Crystal & Case & Method & Remark & ΔBE(Al 2p3/2) vs. the substrate peak [eV] & Initial-state contribution to the substrate-referenced aluminum 2p3/2 binding-energy shift [eV] & Final-state contribution to the Al 2p3/2 core-level shift relative to the substrate peak [eV] \\
\hline
bare, unpassivated (0001) surface of the α polymorph of Al$_2$O$_3$ & surface Al atom (bonded to 5 O; 1.5 Å below the adsorbate-free surface's top heavy atom) beside intact adsorbed MoF6, 0.73 nm⁻² coverage & r²SCAN ΔSCF on r²SCAN+rVV10 geometries & its lab check passed, but had no case like this; partly dissociated, with a bond stretched by over 18%; at best metastable, as a reacted form is lower; a bond of the surface opens & 0.21 & 0.07 & 0.14 \\